First-principles data

Crystal & Symmetry & Case & Theory & Remark & Formation energy from the elements [eV atom⁻¹] \\
\hline
BaLa2CoO5 & P4/mbm, no. 127 & - & PBE+U & - & -3.07 \\
Ge2TaAsTe5 & P3m1, no. 156 & - & SevenNet-0 (machine-learned potential) & doubtful: it includes the strain energy of another functional's geometry & -0.12 \\
Pb4SnS5 & Immm & - & PET-OMAD-S (machine-learned potential) & - & -0.53 \\
MoReS4 & - & two-dimensional structure & LDA & doubtful: it includes the strain energy of another functional's geometry & -0.74 \\
Ga4P3As & Pm & - & WC & - & -0.37 \\
Hf2Ta3C5 & R-3m, no. 166 & - & r²SCAN & doubtful: it includes the strain energy of another functional's geometry & -0.93 \\
InGaAl2P4 & Cm, no. 8 & - & LDA & doubtful: it includes the strain energy of another functional's geometry & -0.44 \\
La3Sc3In2C2 & P-4m2, no. 115 & - & PBEsol & - & -0.41 \\
Mn6PtAl2 & P-62m, no. 189 & - & SCAN & doubtful & 0.22 \\
CdZnSi2O6 & C2/c, no. 15 & - & PBE & doubtful: it includes the strain energy of another functional's geometry & -2.08 \\
AuCuSnBi & Pmm2, no. 25 & - & PET-OMat-S (machine-learned potential) & - & -0.01 \\
Sn2Te3S & Cm, no. 8 & - & LAK & doubtful: it includes the strain energy of another functional's geometry & -0.08 \\
LiHgNiF6 & P-31c, no. 163 & - & PBE+U & - & -2.15 \\
SnPbSe2 & Pmn2_1, no. 31 & - & LDA & doubtful: it includes the strain energy of another functional's geometry & -0.43 \\
InAlPSb & Pmm2 & - & PBE & - & -0.21 \\
Ti4Si3Ge & Pmmm, no. 47 & - & optB88-vdW & doubtful: it includes the strain energy of another functional's geometry & -0.44 \\
zirconium diselenide & I4_1/amd, no. 141 & - & LDA & doubtful: it includes the strain energy of another functional's geometry & -1.19 \\
ReSSe & P-6m2, no. 187 & - & SevenNet-l3i5 (machine-learned potential) & doubtful: it includes the strain energy of another functional's geometry & -0.16 \\
AgCuN & P-6m2 & - & PBE+D2 & doubtful: it includes the strain energy of another functional's geometry & 0.55 \\
KCaCoF6 & P1, no. 1 & - & PBE+U & - & -3.08 \\
lithium bismuthate & R-3c, no. 167 & - & PBEsol & doubtful: it includes the strain energy of another functional's geometry & -1.24 \\
Sn2Bi2Se5 & Cm, no. 8 & - & PBE & - & -0.37 \\
A-site-ordered perovskite BaLaCo2O6 & - & - & r²SCAN & - & -2.23 \\
Zn5S3Te2 & R3m, no. 160 & - & PBEsol & - & -0.58 \\
NaAg2BiS4 & I-42m, no. 121 & - & RPBE & doubtful: it includes the strain energy of another functional's geometry & -0.15 \\
GeMn2O4 & Fd-3m & - & r²SCAN & not the ground state; doubtful: it includes the strain energy of another functional's geometry & -1.88 \\
Mo2SeS3 & - & two-dimensional structure & LDA & - & -0.97 \\
BiAsSe2 & P3m1, no. 156 & - & vdW-DF-cx & - & -0.22 \\
SrYCo14Ni3 & R3m, no. 160 & - & PBE & - & -0.02 \\
LaYAl2O6 & P4/mmm, no. 123 & - & r²SCAN & - & -3.63 \\
ZrTa3Si4 & Pmmm, no. 47 & - & PBE & doubtful: it includes the strain energy of another functional's geometry & -0.30 \\
AgTlSe2 & I-4m2 & - & PBEsol & - & 0.02 \\